Calculated properties

According to HSE06, Mg replacing Ga neighboring the Ga self-interstitial in monoclinic gallium(III) oxide (charge +1, spin 1/2, on the Ga site with 6 O at a mean 2.00 Å, about C1 symmetry, nucleus: Ga with 4 O at 1.82 to 2.21 Å and 1 Ga at 2.48 Å, part of the defect and with the most spin) (remark: this charge is never the stable one; the isotropic part lacks core polarization) has a gallium-69 hyperfine parameter along the principal axis of weakest coupling of 2243 MHz, an intermediate-magnitude principal value of the ⁶⁹Ga hyperfine tensor of 2247 MHz and a ⁶⁹Ga principal hyperfine coupling constant (largest in magnitude) of 2474 MHz.
According to HSE06, Ga on the P site in gallium phosphide (charge 0, spin 1, about C3v symmetry, nucleus: Ga with 4 P at 2.35 to 2.36 Å, 6.05 Å from the atom with the most spin, mean of 3 alike) (remark: the ground state is unsure; the isotropic part lacks core polarization) has a gallium-69 hyperfine parameter along the principal axis of weakest coupling of 9.56 MHz, an intermediate-magnitude principal value of the ⁶⁹Ga hyperfine tensor of 9.72 MHz and a ⁶⁹Ga principal hyperfine coupling constant (largest in magnitude) of 14.9 MHz.
According to HSE06, Mn replacing Ga neighboring F at an interstitial site in gallium nitride (charge +2, spin 1/2, about Cs symmetry, nucleus: Ga with 4 N at 1.90 to 2.03 Å, 3.51 Å from the atom with the most spin) (remark: may be spin-contaminated; the isotropic part lacks core polarization) has a gallium-69 hyperfine parameter along the principal axis of weakest coupling of 42.4 MHz, an intermediate-magnitude principal value of the ⁶⁹Ga hyperfine tensor of 47.4 MHz and a ⁶⁹Ga principal hyperfine coupling constant (largest in magnitude) of 48.2 MHz.
At the HSE06 level, Ga replacing Al neighboring Zn replacing Al in aluminum nitride (charge 0, spin 1/2, about Cs symmetry, nucleus: Ga with 4 N at 1.94 to 1.95 Å, part of the defect, 4.9 Å from the atom with the most spin) (remark: the isotropic part lacks core polarization) shows a gallium-69 hyperfine parameter along the principal axis of weakest coupling of -5.26 MHz, an intermediate-magnitude principal value of the ⁶⁹Ga hyperfine tensor of -14.4 MHz and a ⁶⁹Ga principal hyperfine coupling constant (largest in magnitude) of -14.6 MHz.